DFT results

ZrCuIn [P63mc] was studied in r²SCAN, where its formation energy equals -0.32 eV/atom.